Simulation summary

Calculations on K<sub>3</sub>NaB<sub>3</sub>N<sub>3</sub> (P3, No. 143) with r2SCAN yield a least plasma energy over polarisations of 1.38 eV, a share of sunlight that a flat surface absorbs of 15 %, a plasmonic quality −ε1/ε2 at 532 nm of 6.30, a reflectance at 532 nm of 86 %, a transmittance of daylight through a film 10 nm thick of 95 % and a contrast of the reflectance between polarisations at 532 nm of 3 points. With r²SCAN+rVV10, we obtain for Li<sub>2</sub>ZnSi (P6<sub>3</sub>/mmc, No. 194) a least plasma energy over polarisations of 1.77 eV, a share of sunlight that a flat surface absorbs of 62 %, a plasmonic quality −ε1/ε2 at 555 nm of 0.00, a reflectance at 555 nm of 40 %, a transmittance of daylight through a film 10 nm thick of 35 % and a contrast of the reflectance between polarisations at 555 nm of 8 points. Calculations on Ac2IrTl4In4 (P4/mmm) (wavelength: 633, thickness: 10) with r2SCAN yield a least plasma energy over polarisations of 2.74 eV, a reflectance at 633 nm of 70 %, a plasmonic quality −ε1/ε2 at 633 nm of 0.68, a lightness L* of 85, a redness a* of 1 and a yellowness b* of 8. With r²SCAN+rVV10, we obtain for HfHCl (R-3m, No. 166) a least plasma energy over polarisations of 1.32 eV, a share of sunlight that a flat surface absorbs of 56 %, a plasmonic quality −ε1/ε2 at 633 nm of 0.00, a reflectance at 633 nm of 35 %, a transmittance of daylight through a film 10 nm thick of 59 % and a contrast of the reflectance between polarisations at 633 nm of 18 points. With PBE, we obtain for CaYAu<sub>2</sub> (Fm-3m, No. 225) (wavelength: 633, thickness: 10) a least plasma energy over polarisations of 5.85 eV, a reflectance at 633 nm of 45 %, a plasmonic quality −ε1/ε2 at 633 nm of 0.45, a lightness L* of 67, a redness a* of 10 and a yellowness b* of -4. Calculations on LiMg<sub>2</sub>Au (Fm-3m, No. 225) with r2SCAN yield a least plasma energy over polarisations of 7.50 eV, a share of sunlight that a flat surface absorbs of 21 %, a plasmonic quality −ε1/ε2 at 633 nm of 3.79, a reflectance at 633 nm of 88 %, a transmittance of daylight through a film 10 nm thick of 65 % and a contrast of the reflectance between polarisations at 633 nm of 0 points. Calculations on BeAs (P4/nmm, No. 129) with r²SCAN+rVV10 yield a least plasma energy over polarisations of 0.62 eV, a share of sunlight that a flat surface absorbs of 31 %, a plasmonic quality −ε1/ε2 at 633 nm of 1.53, a reflectance at 633 nm of 71 %, a transmittance of daylight through a film 10 nm thick of 63 % and a contrast of the reflectance between polarisations at 633 nm of 57 points. Calculations on NaCu<sub>2</sub>S<sub>2</sub> (R-3m, No. 166) with r²SCAN+rVV10 yield a least plasma energy over polarisations of 0.53 eV, a share of sunlight that a flat surface absorbs of 58 %, a plasmonic quality −ε1/ε2 at 633 nm of 0.00 and a reflectance at 633 nm of 20 %. With r2SCAN, we obtain for Ba<sub>3</sub>VPt<sub>4</sub> (I-43m, No. 217) (wavelength: 633, thickness: 10) a least plasma energy over polarisations of 1.80 eV, a reflectance at 633 nm of 43 %, a plasmonic quality −ε1/ε2 at 633 nm of 0.00, a lightness L* of 73, a redness a* of -2 and a yellowness b* of -1. With r2SCAN, we obtain for Mg<sub>2</sub>Sb (F-43m, No. 216) a least plasma energy over polarisations of 5.98 eV, a share of sunlight that a flat surface absorbs of 43 %, a plasmonic quality −ε1/ε2 at 250 nm of 1.14, a reflectance at 250 nm of 62 % and a transmittance of daylight through a film 10 nm thick of 19 %. Calculations on Tl<sub>2</sub>ScSe<sub>2</sub> (R-3m, No. 166) (wavelength: 633, thickness: 10) with PBE yield a least plasma energy over polarisations of 0.44 eV, a reflectance at 633 nm of 43 %, a plasmonic quality −ε1/ε2 at 633 nm of 0.00, a lightness L* of 72, a redness a* of 1 and a yellowness b* of -2. With r²SCAN+rVV10, we obtain for Zn<sub>3</sub>F<sub>7</sub> (I-4m2, No. 119) a least plasma energy over polarisations of 0.36 eV. With PBEsol, we obtain for KNi<sub>2</sub>In<sub>9</sub> (P6/mmm, No. 191) (wavelength: 633, thickness: 10) a least plasma energy over polarisations of 3.56 eV, a ratio of the second-greatest to the greatest of the three principal plasma energies of 0.75, a reflectance at 633 nm of 70 %, a plasmonic quality −ε1/ε2 at 633 nm of 0.63, a lightness L* of 86 and a redness a* of 1. With PBE, we obtain for Y<sub>2</sub>Zn<sub>2</sub>Al (Immm, No. 71) (wavelength: 300, thickness: 10) a least plasma energy over polarisations of 2.94 eV, a reflectance at 300 nm of 49 %, a plasmonic quality −ε1/ε2 at 300 nm of 0.27, a lightness L* of 78, a redness a* of 2 and a yellowness b* of 10. Calculations on antiperovskite Sc<sub>3</sub>SnC with r2SCAN yield a least plasma energy over polarisations of 3.01 eV, a share of sunlight that a flat surface absorbs of 55 %, a plasmonic quality −ε1/ε2 at 633 nm of 0.00, a reflectance at 633 nm of 47 %, a transmittance of daylight through a film 10 nm thick of 27 % and a contrast of the reflectance between polarisations at 633 nm of 0 points. Calculations on LiMgGa<sub>2</sub> (I4/mmm, No. 139) (wavelength: 207, thickness: 10) with r2SCAN yield a least plasma energy over polarisations of 7.99 eV, a ratio of the second-greatest to the greatest of the three principal plasma energies of 1, a reflectance at 207 nm of 75 %, a plasmonic quality −ε1/ε2 at 207 nm of 2.43, a lightness L* of 89 and a redness a* of 6. With PBEsol, we obtain for ScTiB<sub>2</sub>Cl<sub>2</sub> (P3m1, No. 156) (wavelength: 633, thickness: 10) a least plasma energy over polarisations of 0.58 eV, a reflectance at 633 nm of 34 %, a plasmonic quality −ε1/ε2 at 633 nm of 0.00, a lightness L* of 68, a redness a* of -3 and a yellowness b* of 2. With r2SCAN, we obtain for CsRbAu (Cmcm, No. 63) a least plasma energy over polarisations of 0.75 eV, a share of sunlight that a flat surface absorbs of 68 %, a transmittance of daylight through a film 200 nm thick of 23 % and a ratio of the second-greatest to the greatest of the three principal plasma energies of 0.99. With r2SCAN, we obtain for MgHg2Cd3Zn2 (Amm2) (wavelength: 450, thickness: 10) a least plasma energy over polarisations of 7.15 eV, a ratio of the second-greatest to the greatest of the three principal plasma energies of 0.93, a reflectance at 450 nm of 86 %, a plasmonic quality −ε1/ε2 at 450 nm of 2.59, a lightness L* of 93 and a redness a* of 1. Calculations on YCCl (C2/m) with r²SCAN+rVV10 yield a least plasma energy over polarisations of 0.38 eV, a share of sunlight that a flat surface absorbs of 52 %, a plasmonic quality −ε1/ε2 at 633 nm of 0.00 and a reflectance at 633 nm of 37 %. Calculations on Li<sub>3</sub>CaHg<sub>2</sub> (P6/mmm, No. 191) (wavelength: 555, thickness: 10) with PBEsol yield a least plasma energy over polarisations of 4.85 eV, a ratio of the second-greatest to the greatest of the three principal plasma energies of 0.87, a width of the clear window above the lowest plasmon of 0.00 eV, a reflectance at 555 nm of 76 %, a plasmonic quality −ε1/ε2 at 555 nm of 1.73 and a lightness L* of 90. With r2SCAN, we obtain for TlTaS<sub>2</sub> (P-6m2, No. 187) a least plasma energy over polarisations of 3.06 eV, a share of sunlight that a flat surface absorbs of 56 %, a plasmonic quality −ε1/ε2 at 633 nm of 0.00, a reflectance at 633 nm of 36 % and a transmittance of daylight through a film 10 nm thick of 57 %. Calculations on Li2IrPt (Imm2) (wavelength: 633, thickness: 10) with r2SCAN yield a least plasma energy over polarisations of 0.82 eV, a reflectance at 633 nm of 57 %, a plasmonic quality −ε1/ε2 at 633 nm of 0.33, a lightness L* of 80, a redness a* of 0.00 and a yellowness b* of -1. Calculations on K<sub>3</sub>Ba<sub>5</sub>Cu<sub>10</sub>Te<sub>16</sub> (P4mm, No. 99) (wavelength: 555, thickness: 200) with r2SCAN yield a least plasma energy over polarisations of 0.03 eV, a ratio of the second-greatest to the greatest of the three principal plasma energies of 1, a width of the clear window above the lowest plasmon of 0.00 eV, a reflectance at 555 nm of 23 %, a plasmonic quality −ε1/ε2 at 555 nm of 0.00 and a lightness L* of 55.